Within PBEsol on r2SCAN geometries, the recoil ejection of Br from the surface of bromine-modified germanium (100) (starting surface: clean, p(2×2) asymmetric dimers, amount added: 1.6 atoms/nm²) (primary knock-on atom Br in the topmost position, 1 Br–Ge bond to the slab, directed along the normal toward vacuum, 1.28 nm² cell, 0 K) (remark: the same calculation in r2SCAN missed its lab check on differences between elements' cohesive energies) is found to have a frozen-atom removal energy (to take neutral Br far away with every atom frozen) of 3.45 eV.
The recoil ejection of Si from the surface of Si(111), with one Cl on each top Si atom (kick along the outward normal to the Si atom, which has 4 Si-Si bonds to the surface and lies 2.83 Å below the highest atom, 1.15 nm² cell at 0 K) was studied in PBEsol on r2SCAN geometries (remark: the same calculation in r2SCAN missed its lab check on differences between elements' cohesive energies), where its frozen-atom removal energy (to take neutral Si far away with every atom frozen) equals 8.88 eV.
The recoil ejection of HfF3 from the surface of fluorinated monoclinic HfO2(001), with 7.6 bridging F per nm², then modified (added HF: 0.9 per nm²) (whole HfF₃ group kicked away from the surface along its normal, ligands shared with neighbours included, 4 Hf-O and 2 F-Hf surface bonds, Hf 1.74 Å below the topmost atom, 1.06 nm² slab cell at 0 K) was studied in r2SCAN meta-GGA (remark: not checked against measurements), where its frozen-atom removal energy (to take neutral HfF3 far away with every atom frozen) equals 13.93 eV.